The band of the Si-O stretch of OH bonded to Si (mixed with the motion of the slab's own bonds; one mode per cell) at the reacting site before the step O-SiH3* + H2O → O-SiH2(OH)* + H2 (earlier: SiH3(NiPr2) binds at O-H and loses NiPr2 as HNiPr2) on hydroxylated (101) face of α-cristobalite SiO2 with 4.9 OH nm⁻² present as single silanols (in-plane cell area of 1.6 nm²) was studied in rev-vdW-DF2 (remark: such values missed their lab check in r2SCAN+rVV10), where its ω_harm equals 919 cm^-1. Within PBEsol, the band of the antisymmetric C-H stretch of CH3 bonded to N (the higher in wavenumber of 2 such; 3 modes per cell) at the reacting site after the step O-H* + Hf(NMe2)4 → O-Hf(NMe2)3* + HNMe2 on 2×1-reconstructed (100) face of germanium with each row consisting of identically oriented OH–Ge–Ge–H dimers (in-plane cell area of 1.3 nm²) (remark: the product may have lower forms) is found to have an intensity-weighted band center in the harmonic approximation of 3012 cm^-1. Within PBEsol at r2SCAN's lattice, a silicon–nitrogen defect pair (Si(Hf)–N(i)) in baddeleyite-type hafnia (charge -1, at a 4-fold site of O, C1 symmetry, local vibrational mode: the 2nd highest of 4) (remark: its lab check passed, but had no case like this) is found to have a harmonic vibrational wavenumber of 873 cm^-1. Within r2SCAN+rVV10, a gain peak (mostly the N-H stretch of hydrogen-bonded NH bonded to two Si; the lower in wavenumber of 2 such) in the infrared difference spectrum (after less before, reacting groups only, field normal to the surface, 20 cm-1 line width) of the step N-H* + SiMe2(NMe2)2 → N-SiMe2(NMe2)* + HNMe2 on β-Si3N4(0001) with 6.0 NH2 and 6.0 NH per nm² (1.5 nm² cell) (remark: such values missed their lab check in r2SCAN+rVV10; the product may have lower forms) is found to have an ω_harm of 3320 cm^-1.